Simulation summary

Compound  Symmetry  System  Functional  Remark  Result
BPd2  Pnnm  point defect Ni_Pd, 6.25% Ni-doped  BEEF-vdW  -  N(E) within ~0.4 eV of E_F 0.277 states/eV per atom
WC-type TeZr  -  point defect Mn_Zr, 1-in-18 replacement  optB86b-vdW  -  N(E) within ~0.4 eV of E_F 0.385 states/eV per atom; spin polarisation in the vicinity of the Fermi level 12.72 %; net spin magnetisation per cell 3.654 μ_B; largest atomic spin magnetic moment 3.774 μ_B
MoRuSi3VZr3  Pm  -  rSCAN  -  N(E) within ~0.4 eV of E_F 0.523 states/eV per atom; spin polarisation in the vicinity of the Fermi level -26.39 %; largest atomic spin magnetic moment 1.822 μ_B
Fe13Ga9  C2/m  point defect H_i⁰, 44-site supercell  BEEF-vdW  -  N(E) within ~0.4 eV of E_F 0.721 states/eV per atom; spin polarisation in the vicinity of the Fermi level -45.51 %; net spin magnetisation per cell 55.87 μ_B; largest atomic spin magnetic moment 2.401 μ_B
Au4Pd3Y  C2/m  point defect Y_i⁰, 32-site supercell  HISS  doubtful: a label or description may not fit the structure that was computed  N(E) within ~0.4 eV of E_F 0.272 states/eV per atom
In7Y  Fm-3m  point defect v_In⁰ (next to 10 In and 2 Y), 32-site supercell  HSE06  -  N(E) within ~0.4 eV of E_F 0.443 states/eV per atom
Hf2Ni12P7  P-6  -  r²SCAN-L  -  N(E) within ~0.4 eV of E_F 0.480 states/eV per atom
Hf2Se4TaTe2  P3m1  -  r²SCAN  -  N(E) within ~0.4 eV of E_F 0.309 states/eV per atom
La2OSn2Y2  I4/mmm  point defect O_i⁰, 35-site supercell  PBEsol  -  N(E) within ~0.4 eV of E_F 0.691 states/eV per atom
Ta  Im-3m  point defect Y_Ta, 3.12% Y-doped  PBEsol  -  N(E) within ~0.4 eV of E_F 1.292 states/eV per atom
CuHfNbSi2  C2/m  point defect Zr_Nb, 1-in-6 replacement  PBEsol  -  N(E) within ~0.4 eV of E_F 0.309 states/eV per atom
Sr2ScRuO6  R-3  neutral O vacancy, 30-atom cell  PBEsol  not the ground state  N(E) within ~0.4 eV of E_F 0.306 states/eV per atom; spin polarisation in the vicinity of the Fermi level -43.74 %; net spin magnetisation per cell 7 μ_B; largest atomic spin magnetic moment 1.355 μ_B
Ba2CuO4Zn  P4/mmm  -  r²SCAN+D3(BJ)  -  N(E) within ~0.4 eV of E_F 0.094 states/eV per atom
CaGeTa  P4/nmm  -  r²SCAN  -  N(E) within ~0.4 eV of E_F 0.556 states/eV per atom
NiRu3Co4Si3Ge  Pm  -  PBEsol  -  N(E) within ~0.4 eV of E_F 0.889 states/eV per atom
Al8Mo2W  C2/m  -  WC  -  N(E) within ~0.4 eV of E_F 0.196 states/eV per atom
Ba5Sr2Ca5  C2/m  K substituting for Sr, 1 in 6  r²SCAN  -  N(E) within ~0.4 eV of E_F 1.391 states/eV per atom
HfN4V3  Pm-3m  -  LDA  -  N(E) within ~0.4 eV of E_F 0.865 states/eV per atom
Al5Mo  P6_322  vanadium on the Mo site, 1-in-6 replacement  rVV10  -  N(E) within ~0.4 eV of E_F 0.233 states/eV per atom
L12 Al3Ti  -  -  HSE12s  -  N(E) within ~0.4 eV of E_F 0.448 states/eV per atom
TaMnPt2  P4/mmm  neutral Pt-on-Ta antisite, 32-atom cell  r²SCAN  -  N(E) within ~0.4 eV of E_F 0.395 states/eV per atom; spin polarisation in the vicinity of the Fermi level -52.50 %; net spin magnetisation per cell 20.43 μ_B; largest atomic spin magnetic moment 3.564 μ_B
Ge4Ni5Pd3  Pm  -  HSE06  -  N(E) within ~0.4 eV of E_F 0.340 states/eV per atom
Sc4Rh3Cu  P4/mmm  neutral N interstitial, 32-atom cell  PBEsol  -  N(E) within ~0.4 eV of E_F 0.459 states/eV per atom
Mo3NbSe6Te2  P3m1  point defect P_Te (site 1 of 2), 1-in-8 replacement  rVV10  -  N(E) within ~0.4 eV of E_F 0.410 states/eV per atom